Computed values

Rb4HgP2 (R-3m) by PBEsol => hole effective mass (harmonic mean over directions) 1.767 m_0, GH 7.65 GPa, VRH-averaged elastic modulus E 19.80 GPa, elastic stiffness constant C11 27.62 GPa, elastic stiffness constant C12 10.23 GPa